Zr6CI12 (R-3): calculated and measured properties

Lattice constant a
- lab: 14.508 Å (hexagonal axes)
- calculated, DFT-HSE06: 14.89 Å
- calculated, DFT-r2SCAN: 14.82 Å

Lattice constant c
- lab: 10.007 Å (hexagonal axes)
- calculated, DFT-r2SCAN: 10.33 Å
- calculated, DFT-HSE06: 10.55 Å